[r2SCAN+D4] γ-CuCl: isotropic shear modulus = 8.57 GPa, E (polycrystalline average) = 24.5 GPa, isotropic Poisson's ratio = 0.431, elastic stiffness c11 = 66.2 GPa, elastic stiffness c12 = 56.3 GPa, elastic stiffness c13 = 56.3 GPa; vs experiment: shear modulus 8.9 GPa, Young's modulus 24.8 GPa, Poisson's ratio 0.396 (zincblende, Hill average from single-crystal stiffnesses, ultrasonic pulse), C11 47 GPa (sphalerite, 300 K), C12 36.2 GPa (sphalerite, 300 K)